First-principles data

1. orthorhombic Nb$_2$Ge [Pnma, #62], isolated Co solute atom: DFT-r2SCAN solution energy of Co on the Nb site 1.07 eV, ΔH$_{sol}$(Co on Nb site) at saturation 1.23 eV, ΔV per Co-for-Nb substitution -6.4 Å^3